| compound | space group | case | functional | remark | result |
|---|---|---|---|---|---|
| cubic scandium(III) oxide | Ia-3 | C in an interstitial position (C(i)) | hybrid DFT (HSE06) | this charge state isn't settled | r_min(C–O), charge state q = -1 1.34 Å; r_min(C–O), charge state q = -2 1.41 Å |
| Aurivillius-phase SrBi2Ta2O9 | Cmc21 | C on O's site, on the 8b site with 1 Ta neighbours at a mean 1.89 Å | DFT (r2SCAN) | - | r_min(C–O), charge state q = +6 1.29 Å; C displacement from the ideal lattice site, charge state +6 1.29 Å; r_min(C–Ta), charge state q = -2 1.95 Å; C displacement from the ideal lattice site, charge state -2 0.23 Å |